At the r2SCAN level, Ca4Zn3Al (R-3m) shows a mean Bader charge on calcium atoms of 1.29 e, a mean Bader charge on zinc atoms of -1.24 e and a mean Bader charge on aluminum atoms of -1.44 e.
According to r²SCAN+U, Ba5V5O14 (C2/m) has a mean Bader charge on barium atoms of 1.59 e, a mean Bader charge on vanadium atoms of 1.96 e and a mean Bader charge on oxygen atoms of -1.27 e.
According to r²SCAN+rVV10, (TeCl3)(AsF6) (P2_1/c) has a mean Bader charge on arsenic atoms of 3.25 e, a mean Bader charge on tellurium atoms of 2.03 e, a mean Bader charge on chlorine atoms of -0.37 e and a mean Bader charge on fluorine atoms of -0.70 e.
At the r2SCAN level, Ta5Ru4Rh (P4/mmm) shows a mean Bader charge on tantalum atoms of 1.18 e, a mean Bader charge on ruthenium atoms of -1.19 e and a mean Bader charge on rhodium atoms of -1.14 e.
According to r²SCAN+rVV10, C12H10CuN6S2 (C2/c) has a mean Bader charge on copper atoms of 1.16 e, a mean Bader charge on carbon atoms of 0.35 e, a mean Bader charge on nitrogen atoms of -1.34 e, a mean Bader charge on hydrogen atoms of 0.23 e and a mean Bader charge on sulfur atoms of 0.19 e.
According to r2SCAN, Sr2Pd3CuZn4 (P-4m2) has a mean Bader charge on strontium atoms of 1.41 e, a mean Bader charge on palladium atoms of -0.93 e, a mean Bader charge on copper atoms of -0.32 e and a mean Bader charge on zinc atoms of 0.07 e.
At the r2SCAN level, RbNa3Cu2P2 (Pm) shows a mean Bader charge on rubidium atoms of 0.68 e, a mean Bader charge on sodium atoms of 0.82 e, a mean Bader charge on copper atoms of -0.10 e and a mean Bader charge on phosphorus atoms of -1.46 e.
At the r2SCAN level, Y6PSe2S3 (C2/m) shows a mean Bader charge on yttrium atoms of 1.73 e, a mean Bader charge on phosphorus atoms of -2.15 e, a mean Bader charge on selenium atoms of -1.55 e and a mean Bader charge on sulfur atoms of -1.72 e.
At the r2SCAN level, MgPd2Sn (P4/mmm) shows a mean Bader charge on magnesium atoms of 1.61 e, a mean Bader charge on palladium atoms of -0.98 e and a mean Bader charge on tin atoms of 0.35 e.
At the r²SCAN+U level, FeAsO4 (ferric arsenate) (I-4) shows a mean Bader charge on iron atoms of 1.94 e, a mean Bader charge on arsenic atoms of 2.89 e and a mean Bader charge on oxygen atoms of -1.21 e.
According to r²SCAN+rVV10, Na3Pb2NpSe6 (C2/m) has a mean Bader charge on sodium atoms of 0.86 e, a mean Bader charge on lead atoms of 0.97 e, a mean Bader charge on neptunium atoms of 1.90 e and a mean Bader charge on selenium atoms of -1.07 e.
According to r2SCAN, Mg5Ag4Zn (P4/mmm) has a mean Bader charge on magnesium atoms of 1.55 e, a mean Bader charge on silver atoms of -1.57 e and a mean Bader charge on zinc atoms of -1.48 e.
At the r²SCAN+rVV10 level, BaScSe3 (C2/m) shows a mean Bader charge on barium atoms of 1.46 e, a mean Bader charge on scandium atoms of 1.78 e and a mean Bader charge on selenium atoms of -1.08 e.
At the r²SCAN+rVV10 level, Cs3AuHCl (P2_1/m) shows a mean Bader charge on cesium atoms of 0.80 e, a mean Bader charge on gold atoms of -0.79 e, a mean Bader charge on hydrogen atoms of -0.75 e and a mean Bader charge on chlorine atoms of -0.85 e.
According to r2SCAN, ScZr6Co2 (Immm) has a mean Bader charge on scandium atoms of 0.95 e, a mean Bader charge on zirconium atoms of 0.46 e and a mean Bader charge on cobalt atoms of -1.85 e.
At the r2SCAN level, BaNb2Xe5F22 (Fmmm) shows a mean Bader charge on barium atoms of 1.82 e, a mean Bader charge on niobium atoms of 3.16 e, a mean Bader charge on xenon atoms of 1.26 e and a mean Bader charge on fluorine atoms of -0.66 e.
According to r2SCAN, Mg3CrN3 (P6_3/mmc) has a mean Bader charge on magnesium atoms of 1.68 e, a mean Bader charge on chromium atoms of 0.82 e and a mean Bader charge on nitrogen atoms of -1.95 e.
At the r2SCAN level, CaPd9Bi2 (P4/mmm) shows a mean Bader charge on calcium atoms of 1.33 e, a mean Bader charge on palladium atoms of -0.31 e and a mean Bader charge on bismuth atoms of 0.72 e.
According to r2SCAN, Ca3ZrTa3N8 (R-3m) has a mean Bader charge on calcium atoms of 1.43 e, a mean Bader charge on zirconium atoms of 2.28 e, a mean Bader charge on tantalum atoms of 2.50 e and a mean Bader charge on nitrogen atoms of -1.76 e.
At the r²SCAN+rVV10 level, Ba2AgAlS4 (P2_1/c) shows a mean Bader charge on silver atoms of 0.37 e, a mean Bader charge on barium atoms of 1.50 e, a mean Bader charge on aluminum atoms of 2.34 e and a mean Bader charge on sulfur atoms of -1.42 e.
At the r2SCAN level, CaCu9Ag2 (R-3m) shows a mean Bader charge on calcium atoms of 1.39 e, a mean Bader charge on copper atoms of -0.14 e and a mean Bader charge on silver atoms of -0.05 e.
At the r2SCAN level, Ba5Ru2O10 (C2221) shows a mean Bader charge on barium atoms of 1.57 e, a mean Bader charge on ruthenium atoms of 2.03 e and a mean Bader charge on oxygen atoms of -1.19 e.
At the r2SCAN level, Si (Imma) shows a mean Bader charge on silicon atoms of 0.00 e.
According to r2SCAN, Pd8ZnAl2 (C2/m) has a mean Bader charge on palladium atoms of -0.55 e, a mean Bader charge on zinc atoms of 0.52 e and a mean Bader charge on aluminum atoms of 1.95 e.
According to r2SCAN, BaIn2Sn8 (C2/m) has a mean Bader charge on barium atoms of 1.31 e, a mean Bader charge on indium atoms of 0.18 e and a mean Bader charge on tin atoms of -0.21 e.
At the r2SCAN level, Sr2Ga3Si2 (C2/m) shows a mean Bader charge on strontium atoms of 1.35 e, a mean Bader charge on gallium atoms of -0.39 e and a mean Bader charge on silicon atoms of -0.76 e.
According to r2SCAN, RbRu2(P2O7)2 (P-1) has a mean Bader charge on rubidium atoms of 0.90 e, a mean Bader charge on ruthenium atoms of 1.89 e, a mean Bader charge on phosphorus atoms of 3.88 e and a mean Bader charge on oxygen atoms of -1.44 e.
At the r2SCAN level, Pd4Pt4Au (I4/mmm) shows a mean Bader charge on palladium atoms of 0.11 e, a mean Bader charge on platinum atoms of -0.10 e and a mean Bader charge on gold atoms of -0.03 e.
At the r2SCAN level, CaCoBN (P4/nmm) shows a mean Bader charge on calcium atoms of 1.47 e, a mean Bader charge on cobalt atoms of 0.03 e, a mean Bader charge on boron atoms of 0.59 e and a mean Bader charge on nitrogen atoms of -2.09 e.
At the r2SCAN level, CrSnSe2 (R-3m) shows a mean Bader charge on chromium atoms of 1.24 e, a mean Bader charge on tin atoms of 0.41 e and a mean Bader charge on selenium atoms of -0.82 e.
At the r²SCAN+U level, NaTlNpF6 (P-31c) shows a mean Bader charge on sodium atoms of 0.91 e, a mean Bader charge on thallium atoms of 0.92 e, a mean Bader charge on neptunium atoms of 2.77 e and a mean Bader charge on fluorine atoms of -0.77 e.
At the r2SCAN level, Na2Ra2UO2S4 (P-1) shows a mean Bader charge on sodium atoms of 0.87 e, a mean Bader charge on radium atoms of 1.57 e, a mean Bader charge on uranium atoms of 2.58 e, a mean Bader charge on oxygen atoms of -1.14 e and a mean Bader charge on sulfur atoms of -1.30 e.